MACE-MPA-0 (machine-learned potential) run on Y2AlSi (Amm2) finished: compression modulus = 69 GPa
PET-OMat-S (machine-learned potential) run on MnAg5 (Amm2) (remark: not the ground state) finished: compression modulus = 85 GPa
HSE run on MgCuGaTe3 (Cm), lattice fixed to that of MgCuInTe3 finished: compression modulus = 32 GPa
GGA-PBEsol run on CsRb2ReO4 (I-42m) finished: compression modulus = 31 GPa
GGA-PBEsol run on Ti2N2Se (P-3m1), lattice fixed to that of Ti2N2S finished: compression modulus = 215 GPa
PET-OMat-S (machine-learned potential) run on Mn5Al2C3 (R-3m) finished: compression modulus = 164 GPa
PET-OMAD-S (machine-learned potential) run on Ag3TeSe4 (C2/m) finished: compression modulus = 59 GPa
PET-MAD-S 1.6 (machine-learned potential) run on ordered Cs1.5Rb0.5KP (P3m1) finished: compression modulus = 14 GPa